Task: estimate the transition-state theory on rev-vdW-DF2//r2SCAN+rVV10 result for the reaction HfCl4 → HfCl3* + Cl* at a full inhibitor layer of trimethylamine (bound by NMe3 → C3H8N* + ½ H2; 3.4 per nm²) on bare W(110) (1.48 nm² cell, gas at 10 Pa) (remark: not checked against measurements; from a constrained structure, not a true saddle; the inhibitors move aside, over an unknown barrier; the top may be a constrained point on the way into the layer; with estimated vibrations).
Answer: Arrhenius activation energy of the surface reaction starting from the adsorbed state at 250 °C 0.36 eV, decadic logarithm of the rate coefficient in s⁻¹ for reaction out of the adsorbed state at 250 °C 8.7, decadic logarithm of the reverse reaction rate constant, k in s⁻¹, at 250 °C 6.3 and log10 of the gross forward rate per site in s⁻¹ at 250 °C, not corrected for the reverse reaction -0.8

Task: estimate the transition-state theory on HSE06-D3(BJ)//r2SCAN+rVV10 result for the reaction Ru(tmm)(CO)3 → Ru(tmm)(CO)2* + CO (Ru(tmm)(CO)3 = tricarbonyl(trimethylenemethane)ruthenium) at a full inhibitor layer of (dimethylamino)trimethylsilane (bound by SiMe3(NMe2) + H* → SiC3H9* + C2H7N; 3.9 per nm²), less one molecule per cell, on amorphous Ta2O5 with 4.7 OH per 100 Å² of surface (lateral cell area 1.27 nm², under 10 Pa of gas) (remark: not checked against measurements; one patch of a glass that a learned potential made; the slab has a lower form; with estimated vibrations).
Answer: Arrhenius activation energy of the surface reaction starting from the adsorbed state at 250 °C 2.14 eV, decadic logarithm of the rate coefficient in s⁻¹ for reaction out of the adsorbed state at 250 °C -7.9, decadic logarithm of the reverse reaction rate constant, k in s⁻¹, at 250 °C 10.7 and log10 of the reaction probability per impingement at T = 250 °C -21.2